Compound & Symmetry & Case & Functional & Remark & Number of unpaired electrons per defect of charge 0 & Number of unpaired electrons per defect of charge -1 & Local magnetic moment on the Ag atom in charge state 0, within its PAW sphere [Bohr magnetons] & Local magnetic moment on the Ag atom in charge state -1, within its PAW sphere [Bohr magnetons] \\
\hline
3C-SiC & F-43m & Ag on Si's site & r2SCAN & the spin is unsure & 3 & 2 & 0.44 & 0.33 \\